CuInSTe (#24) by MACE-MPA-0+D3(BJ) (machine-learned potential) -> G_VRH 16.99 GPa, VRH Young's modulus 46.34 GPa, Poisson's ratio (Voigt–Reuss–Hill average) 0.364, aggregate compressional wave velocity VP 3.784 km/s, vt (polycrystal) 1.750 km/s, Debye temperature from elastic constants 199.9 K
Co₂Ni₂AsP (#74) by vdW-DF2 -> mean atomic volume 13.1 Å^3/atom
InAsS₄ (#82) by PBE0 -> computed energy gap 3.84 eV
Ca2SiGeO6 (Fm-3m) by DFT-PBEsol -> mean atomic volume 9.7 Å^3/atom